First-principles data

Task: estimate the TASK result for O vacancy with added H near the amorphous Al₂O₃/amorphous SiO₂ interface (1.7 Å into the a-SiO₂ from interface 1) (remark: one site in one model; the passivant doesn't stay bonded at the defect; the same calculation in HSE06 missed its lab check).
Answer: trap energy ET − EV for the +3/+1 transition, with respect to the a-Al₂O₃ valence band 1.04 eV